## bare W(100) slab, one impact of a neutral 25 eV He atom, incidence along the surface normal, impact parameters of 1.21 Å and 1.58 Å with respect to two first-layer W atoms, surface temperature 0 K, depth counted downward from the top host atom
r²SCAN molecular dynamics results
remark: the slab is thin for this impact; one trajectory, not a mean
projectile depth position (t = 340.9 fs): 9.05 angstrom

## fluorinated monoclinic HfO2(-111), with 18.3 F per nm², one impact of a neutral 50 eV Ne atom, incident along the normal, on a line that passes 1.14 Å from F 1.0 Å above the top and 1.30 Å from Hf 0.5 Å below the top, slab at 0 K, depths below the host's highest atom, negative above it
r²SCAN molecular dynamics results
remark: one trajectory, not a mean
projectile depth position (t = 0.6 fs): -3.50 angstrom
projectile depth position (t = 3.6 fs): -2.85 angstrom
projectile depth position (t = 6.6 fs): -2.20 angstrom
projectile depth position (t = 9.7 fs): -1.56 angstrom
projectile depth position (t = 13.1 fs): -0.94 angstrom
projectile depth position (t = 16.5 fs): -0.34 angstrom

## α-quartz SiO2(0001) with 9.7 geminal silanols per nm² after 9.7 OH per nm² were exchanged for Cl, one impact of a neutral 50 eV Ar atom, normal incidence, aim point 0.1 Å from the highest-lying Si, line–atom distances 1.31 Å (Cl, 1.5 Å above top) and 0.10 Å (Si, at top), 0 K slab, depth = distance below the highest host atom, negative when above
r²SCAN molecular dynamics results
remark: one trajectory, not a mean
projectile depth position (t = 28.1 fs): -1.34 angstrom
projectile depth position (t = 30.6 fs): -1.19 angstrom
projectile depth position (t = 51.4 fs): -1.02 angstrom
projectile depth position (t = 96.8 fs): -2.08 angstrom
projectile depth position (t = 119.3 fs): -2.65 angstrom
projectile depth position (t = 166.5 fs): -3.84 angstrom

## bare Si(100), with buckled dimers (p(2×2)), one impact of a neutral 50 eV Ar atom, incident at 30° from the normal, on a line that passes 0.69 Å from Si at the top and 1.27 Å from Si 1.4 Å below the top, slab at 0 K, depths below the host's highest atom, negative above it
r²SCAN molecular dynamics results
remark: one trajectory, not a mean
projectile depth position (t = 24.8 fs): -0.11 angstrom
projectile depth position (t = 32.3 fs): 0.38 angstrom
projectile depth position (t = 94.3 fs): 2.03 angstrom
projectile depth position (t = 229.3 fs): 2.31 angstrom
projectile depth position (t = 376.3 fs): -0.64 angstrom
projectile depth position (t = 520.3 fs): -3.49 angstrom